Computed values

HISS predicts that tantalum substituting for hafnium (Ta_Hf) in ferroelectric orthorhombic hafnium oxide (spin state with total moment 2 μB for defect charge -1 and 1 μB for defect charge -2) (remark: one charge is never the lowest (negative U); from an extrapolated curve; such values missed their lab check) has a relaxation energy in charge state -2, from the equilibrium geometry of charge state -1 of 1.50 eV and a Huang–Rhys factor S for relaxation in charge state -2 from the geometry of charge state -1 of 56.